Simulation summary

* hexagonal Mg2Ni (P6222), ε_biax = +1.2% in the (11-20) plane: DFT (PBE) perpendicular strain ε⊥ along the (11-20) normal -0.790 %
* SrCuOS (Pm): RPBE density of states within about 0.2 eV of the Fermi energy 0.378 states/eV per atom
* Cs2SnPbCl6 (P4/mmm): DFT-LDA single-crystal elastic constant C13 9.33 GPa, single-crystal elastic constant C33 70.39 GPa, single-crystal elastic constant C44 5.09 GPa, Voigt-Reuss-Hill Poisson ratio ν_VRH 0.329, longitudinal wave speed cL in a polycrystal 3.320 km/s, transverse sound velocity vt of the polycrystalline aggregate 1.675 km/s
* ordered GeS0.5Se0.5, freestanding sheet, +2% equibiaxial in-plane strain: DFT-LDA E_vac − E_CBM 3.69 eV
* BaPtBi (P-6m2), at 2 GPa: r2SCAN meta-GGA density of states within about 0.2 eV of the Fermi energy 0.621 states/eV per atom, mean Fermi velocity ⟨vF⟩ 4.528 10⁵ m/s
* Cd3SeTe2 (I-4m2): DFT (PBE) V/N 34.2 Å3/atom
* RbRe2O6 (Fd-3m): RPBE magnetic moment 0.24 Bohr magnetons per atom
* BiSbTe3, freestanding sheet: DFT (PBE) (remark: without LO-TO splitting) highest optical phonon frequency at Γ 165 cm^-1
* GeSn2N4 (P21/m), uniaxial [001] strain of -1.5%: DFT (PBEsol) V/N 15.1 Å3/atom
* ordered Cd0.2Zn0.8S0.8Se0.2 (R3m), ε_biax = -0.75% in the (0001) plane: DFT (PBEsol) perpendicular strain ε⊥ along the (0001) normal 0.519 %
* ordered Zn0.5Cd0.5Se (P3m1): PET-OMAD-S (machine-learned potential) Voigt–Reuss–Hill shear modulus 19.74 GPa, VRH-averaged elastic modulus E 52.92 GPa, single-crystal elastic constant C11 79.97 GPa, single-crystal elastic constant C12 43.47 GPa, single-crystal elastic constant C13 37.86 GPa, single-crystal elastic constant C33 100.9 GPa
* GeHf2N4 (Pm): PET-OMAD-S (machine-learned potential) V/N 14.7 Å3/atom
* CdP2SnS6 (R-3), R-3 ordered phase, 100% dissimilar pairs: optB88-vdW (remark: doubtful: it includes the strain energy of another functional's geometry) energy per atom referenced to the R3 atomic arrangement 1.253 meV per atom
* beta-LiAg (Pm-3m): PET-OMat-S (machine-learned potential) bulk elastic modulus 39 GPa
* TiSn3S5Se3 (P3m1), uniaxial [1-100] strain of +1.2%: PBE+D3(BJ) a-axis length 3.687 Å, lattice parameter c 23.38 Å, density 4.869 g/cc, minimum first-shell coordination distance d_min of Sn 2.576 Å, longest Sn–X distance (X = first-shell neighbor) 2.688 Å, strain averaged over the two transverse directions -0.310 %
* SnTi3N4Cl4 (Cmm2): PBE+D3(BJ) (remark: doubtful) directionally averaged hole effective mass (harmonic mean) 0.528 m₀
* SbBr4 (Imma), at the lattice parameters of SbI4: r²SCAN+rVV10 calculated VBM–CBM gap 0.00 eV
* ordered Mg0.4Cd0.2Zn0.4O (R3m), uniaxial [0001] strain of -3%: r2SCAN meta-GGA strain averaged over the two transverse directions 0.918 %
* K2NbBiO6 (Fm-3m): HSE06@PBE calculated Eg^dir 1.840 eV
* AlBNP (P3m1): DFT (PBEsol) calculated Eg^dir 1.256 eV
* V6AlSb (Pm-3), ε_biax = -3% in the (111) plane: PET-OMat-S (machine-learned potential) V/N 14.2 Å3/atom
* MoNi2Cu (Fm-3m): PET-OMat-S (machine-learned potential) single-crystal elastic constant C11 202.8 GPa, single-crystal elastic constant C12 216.2 GPa, single-crystal elastic constant C44 113.7 GPa
* ordered Ta0.25Nb0.75As0.25P0.75 (Pmm2), uniaxial [100] strain of +0.75%: MACE-MPA-0 (machine-learned potential) strain energy Es 0.767 meV per atom, σ (uniaxial, tension positive) 2.038 GPa
* cubic perovskite strontium titanium trioxide, applied [110]–[001] shear of +2.25%: GW (G0W0@LDA) calculated VBM–CBM gap 3.32 eV; vs observed: unstrained SrTiO3 (cubic perovskite, Pm-3m): band gap = 3.18 eV